Computed values

Q: What does DFT (r2SCAN) give for SrMoO3(SeO3) in P-1?
A: The stiffness coefficient c11 is 94.1 GPa, the stiffness coefficient c12 is 46.2 GPa, the stiffness coefficient c13 is 28.0 GPa, the stiffness coefficient c22 is 172 GPa, the stiffness coefficient c23 is 33.1 GPa and the stiffness coefficient c33 is 75.8 GPa.

Q: What does DFT (r2SCAN) give for Cr2Mo3V2 in C2/m?
A: The stiffness coefficient c11 is 364 GPa, the stiffness coefficient c12 is 86.4 GPa, the stiffness coefficient c13 is 97.0 GPa, the stiffness coefficient c22 is 379 GPa, the stiffness coefficient c23 is 73.0 GPa and the stiffness coefficient c33 is 313 GPa.

Q: What does r²SCAN+U give for MoBaSbO6 in P312?
A: The stiffness coefficient c11 is 213 GPa, the stiffness coefficient c12 is 115 GPa, the stiffness coefficient c13 is 45.6 GPa, the stiffness coefficient c33 is 90.3 GPa, the stiffness coefficient c44 is 28.6 GPa and the stiffness coefficient c15 is -15.7 GPa.

Task: estimate the DFT (r2SCAN) result for Na2B12H12 in P21/c.
Answer: stiffness coefficient c44 6.8 GPa, stiffness coefficient c55 4.3 GPa, stiffness coefficient c66 8.4 GPa, stiffness coefficient c15 -1.1 GPa, stiffness coefficient c25 2.3 GPa and stiffness coefficient c35 4.8 GPa

Task: estimate the r²SCAN+rVV10 result for Co2La6N in C2/m.
Answer: stiffness coefficient c46 6.3 GPa

Task: estimate the r²SCAN+U result for Tutton salt K2Co(SO4)2·6H2O.
Answer: stiffness coefficient c44 10.3 GPa, stiffness coefficient c55 15.7 GPa, stiffness coefficient c66 9.5 GPa, stiffness coefficient c15 -4.5 GPa, stiffness coefficient c25 0.0 GPa and stiffness coefficient c35 -1.3 GPa

Q: What does r²SCAN+rVV10 give for CdBaS2 in Pnma?
A: The stiffness coefficient c11 is 77.2 GPa, the stiffness coefficient c12 is 30.6 GPa, the stiffness coefficient c13 is 25.3 GPa, the stiffness coefficient c22 is 97.4 GPa, the stiffness coefficient c23 is 38.3 GPa and the stiffness coefficient c33 is 69.9 GPa.

Task: estimate the r²SCAN+rVV10 result for Cu2ZnMnTe4 in I-42m.
Answer: stiffness coefficient c11 60.1 GPa, stiffness coefficient c12 50.2 GPa, stiffness coefficient c13 48.5 GPa, stiffness coefficient c33 61.8 GPa, stiffness coefficient c44 14.3 GPa and stiffness coefficient c66 13.5 GPa

Task: estimate the DFT (r2SCAN) result for Cu2CoLa8 in C2/m.
Answer: stiffness coefficient c11 51.9 GPa, stiffness coefficient c12 24.3 GPa, stiffness coefficient c13 26.7 GPa, stiffness coefficient c22 47.7 GPa, stiffness coefficient c23 27.5 GPa and stiffness coefficient c33 49.9 GPa

Q: What does DFT (r2SCAN) give for RuCo2Zr8 in C2/m?
A: The stiffness coefficient c44 is 47.6 GPa, the stiffness coefficient c55 is 27.8 GPa, the stiffness coefficient c66 is 52.6 GPa, the stiffness coefficient c15 is -5.2 GPa, the stiffness coefficient c25 is -1.2 GPa and the stiffness coefficient c35 is -9.0 GPa.

Q: What does r²SCAN+rVV10 give for Ag2As2Se5 in C2/m?
A: The stiffness coefficient c11 is 31.0 GPa, the stiffness coefficient c12 is 21.9 GPa, the stiffness coefficient c13 is 15.6 GPa, the stiffness coefficient c22 is 66.3 GPa, the stiffness coefficient c23 is 25.4 GPa and the stiffness coefficient c33 is 52.8 GPa.

Q: What does r²SCAN+U give for WCrMg2O6 in P1?
A: The stiffness coefficient c24 is 0.6 GPa, the stiffness coefficient c25 is 1.9 GPa, the stiffness coefficient c26 is -8.0 GPa, the stiffness coefficient c34 is -1.2 GPa, the stiffness coefficient c35 is 3.2 GPa and the stiffness coefficient c36 is -0.7 GPa.

Task: estimate the DFT (r2SCAN) result for YCa2SbO6 in R3.
Answer: stiffness coefficient c11 265 GPa, stiffness coefficient c12 116 GPa, stiffness coefficient c13 96.0 GPa, stiffness coefficient c33 174 GPa, stiffness coefficient c44 81.4 GPa and stiffness coefficient c14 -5.7 GPa

Q: What does DFT (r2SCAN) give for YPd8Au2 in C2/m?
A: The stiffness coefficient c44 is 69.2 GPa, the stiffness coefficient c55 is 32.0 GPa, the stiffness coefficient c66 is 68.5 GPa, the stiffness coefficient c15 is -17.2 GPa, the stiffness coefficient c25 is -1.3 GPa and the stiffness coefficient c35 is 18.6 GPa.

Task: estimate the DFT (r2SCAN) result for FeSbSe in P21/c.
Answer: stiffness coefficient c11 249 GPa, stiffness coefficient c12 53.3 GPa, stiffness coefficient c13 53.2 GPa, stiffness coefficient c22 270 GPa, stiffness coefficient c23 42.2 GPa and stiffness coefficient c33 246 GPa

Q: What does DFT (r2SCAN) give for ZrTlF5 in P21/c?
A: The stiffness coefficient c11 is 52.5 GPa, the stiffness coefficient c12 is 25.4 GPa, the stiffness coefficient c13 is 44.9 GPa, the stiffness coefficient c22 is 114 GPa, the stiffness coefficient c23 is 39.5 GPa and the stiffness coefficient c33 is 95.9 GPa.

Q: What does r²SCAN+rVV10 give for NbN2F5 in Imm2?
A: The stiffness coefficient c11 is 16.2 GPa, the stiffness coefficient c12 is 1.8 GPa, the stiffness coefficient c13 is 9.3 GPa, the stiffness coefficient c22 is 20.0 GPa, the stiffness coefficient c23 is 7.5 GPa and the stiffness coefficient c33 is 52.9 GPa.

Task: estimate the DFT (r2SCAN) result for Fe2TbSi2 in I4/mmm.
Answer: stiffness coefficient c11 194 GPa, stiffness coefficient c12 110 GPa, stiffness coefficient c13 81.9 GPa, stiffness coefficient c33 246 GPa, stiffness coefficient c44 78.0 GPa and stiffness coefficient c66 102 GPa

Task: estimate the DFT (r2SCAN) result for Bi2Ca2O2Se3 in C2/m (remark: elastically unstable).
Answer: stiffness coefficient c46 -12.0 GPa

Task: estimate the DFT (r2SCAN) result for PaBe13 in Fm-3c.
Answer: stiffness coefficient c11 313 GPa, stiffness coefficient c12 33.3 GPa and stiffness coefficient c44 132 GPa

Q: What does DFT (r2SCAN) give for Al7Ga4Ca3 in C2/m?
A: The stiffness coefficient c44 is 50.7 GPa, the stiffness coefficient c55 is 41.9 GPa, the stiffness coefficient c66 is 42.3 GPa, the stiffness coefficient c15 is 2.3 GPa, the stiffness coefficient c25 is 5.2 GPa and the stiffness coefficient c35 is -6.6 GPa.

Task: estimate the DFT (r2SCAN) result for Sc2CuSbO6 in R3.
Answer: stiffness coefficient c11 262 GPa, stiffness coefficient c12 155 GPa, stiffness coefficient c13 84.2 GPa, stiffness coefficient c33 175 GPa, stiffness coefficient c44 48.0 GPa and stiffness coefficient c14 -3.4 GPa

Q: What does DFT (r2SCAN) give for NaBS2O8 in P2/c?
A: The stiffness coefficient c11 is 34.3 GPa, the stiffness coefficient c12 is 22.8 GPa, the stiffness coefficient c13 is 27.5 GPa, the stiffness coefficient c22 is 50.1 GPa, the stiffness coefficient c23 is 13.1 GPa and the stiffness coefficient c33 is 111 GPa.

Q: What does DFT (r2SCAN) give for CaPtGe in Imm2?
A: The stiffness coefficient c44 is 46.7 GPa, the stiffness coefficient c55 is 53.3 GPa and the stiffness coefficient c66 is 36.1 GPa.